Calculated properties

Task: estimate the r2SCAN+rVV10 result for the etch step (*Si)SiH(OH)2 + H2O(g) → *SiH + SiH(OH)3(g) (H2O breaking the last Si-Si back bond) on Si(111) with one H on each top Si atom (1.15 nm² supercell).
Answer: Si-O distance at the transition state (a bond that the reaction forms) 1.82 Å, Si-H distance at the transition state (a bond that the reaction forms) 2.29 Å, O-H distance at the transition state (a bond that the reaction breaks) 1.00 Å, Si-Si distance at the transition state (a bond that the reaction breaks) 3.00 Å and lower bound on the transition state's imaginary frequency 193 cm-1

Task: estimate the r2SCAN+rVV10 result for the reaction OMe* + SiMe3(NMe2) → NMe2* + SiMe3(OMe) (SiMe3(NMe2) = (dimethylamino)trimethylsilane) on α-cristobalite SiO2(101) with 4.9 OCH3 per nm² (1.63 nm² cell).
Answer: Si-O distance at the transition state (a bond that the reaction forms) 1.74 Å, N-Si distance at the transition state (a bond that the reaction forms) 1.81 Å, O-Si distance at the transition state (a bond that the reaction breaks) 2.07 Å, Si-N distance at the transition state (a bond that the reaction breaks) 2.50 Å, lower bound on the transition state's imaginary frequency 68 cm-1 and zero-point correction to the transition-state energy (relative to the separated reactants) 0.14 eV

Task: estimate the r2SCAN+rVV10 result for the etch step (*Ge)2(*GeH)Si(OH) + H2O(g) → (*Ge)(*GeH)Si(OH)2 + *GeH (H2O breaking the Si-Ge back bond) on H/Si0.5Ge0.5(100)-(2×1) at a coverage of one H on each dimer atom (1.22 nm² slab cell, reaction at the Si with starting bonds of 1.66 Å to O and 2.39, 2.39 and 2.46 Å to Ge, of which the 2.39 Å one is cleaved) (remark: one random arrangement of the alloy).
Answer: Si-O distance at the transition state (a bond that the reaction forms) 1.82 Å, Ge-H distance at the transition state (a bond that the reaction forms) 2.07 Å, O-H distance at the transition state (a bond that the reaction breaks) 1.04 Å and Si-Ge distance at the transition state (a bond that the reaction breaks) 3.20 Å

Q: What does r2SCAN+rVV10 give for the reaction SiMe3(NMe2) → SiMe3* + NMe2* (dissociative adsorption) on bare α-Al2O3(0001) (1.37 nm² cell)?
A: The Si-O distance at the transition state (a bond that the reaction forms) is 2.01 Å, the N-Al distance at the transition state (a bond that the reaction forms) is 1.88 Å, the Si-N distance at the transition state (a bond that the reaction breaks) is 2.00 Å and the lower bound on the transition state's imaginary frequency is 121 cm-1.